interstitial H in amorphous In-Ga oxide (In:Ga = 1:5), charge -1, with H bonded to In at 1.78 Å, In at 1.96 Å, and 2.29 Å from the nearest O | DFT (r2SCAN) (remark: a learned potential made the glass; this method's wavenumbers just missed their lab check) | highest harmonic vibrational frequency of H: 1687 cm⁻¹ | Bader charge of H: -0.43 e
amorphous indium zinc oxide (In:Zn = 5:1 in atomic ratio) with interstitial hydrogen, total charge -1, r(H–In)₁ = 1.93 Å, r(H–In)₂ = 2.33 Å, r(H···O) = 2.63 Å to the nearest O | DFT (r2SCAN) (remark: a learned potential made the glass; this method's wavenumbers just missed their lab check) | highest harmonic vibrational frequency of H: 1215 cm⁻¹ | Bader charge of H: -0.50 e
V_OH defect (one H inside an O vacancy) in a-In-Ga-Zn-O with In:Ga:Zn = 1:1:2, q = -1, H–Zn = 1.72 Å, H–In = 2.02 Å, nearest O at 2.49 Å from H | DFT (r2SCAN) (remark: a learned potential made the glass; this method's wavenumbers just missed their lab check) | highest harmonic vibrational frequency of H: 1299 cm⁻¹ | Bader charge of H: -0.46 e
amorphous indium zinc oxide (In:Zn = 1:3 in atomic ratio) with interstitial hydrogen, q = -1, H–Zn = 1.69 Å, H–In = 1.87 Å, nearest O at 2.41 Å from H | DFT (r2SCAN) (remark: a learned potential made the glass; this method's wavenumbers just missed their lab check) | highest harmonic vibrational frequency of H: 1528 cm⁻¹ | Bader charge of H: -0.41 e
O vacancy with one H inside, in amorphous GaZnO (cation ratio Ga:Zn = 2:1), charge state -1, H bonded to Ga (1.54 Å), closest O 2.58 Å away from H | DFT (r2SCAN) (remark: a learned potential made the glass; this method's wavenumbers just missed their lab check) | highest harmonic vibrational frequency of H: 1956 cm⁻¹ | Bader charge of H: -0.35 e
interstitial H in amorphous In-Ga-Zn oxide (In:Ga:Zn = 4:1:1), charge -1, with H bonded to In at 1.80 Å, and 2.85 Å from the nearest O | DFT (r2SCAN) (remark: a learned potential made the glass; this method's wavenumbers just missed their lab check) | highest harmonic vibrational frequency of H: 1495 cm⁻¹ | Bader charge of H: -0.44 e
O vacancy with one H inside, in amorphous InHfO (cation ratio In:Hf = 5:1), charge state +1, H–In bond lengths 2.03, 2.13 and 2.16 Å, nearest H–O distance 2.51 Å | DFT (r2SCAN) (remark: a learned potential made the glass; this method's wavenumbers just missed their lab check) | highest harmonic vibrational frequency of H: 1117 cm⁻¹ | Bader charge of H: -0.49 e
O vacancy with one H inside, in amorphous GaZnO (cation ratio Ga:Zn = 1:1), total charge -1, r(H–Ga)₁ = 1.59 Å, r(H–Ga)₂ = 2.14 Å, r(H···O) = 2.64 Å to the nearest O | DFT (r2SCAN) (remark: a learned potential made the glass; this method's wavenumbers just missed their lab check) | highest harmonic vibrational frequency of H: 1798 cm⁻¹ | Bader charge of H: -0.45 e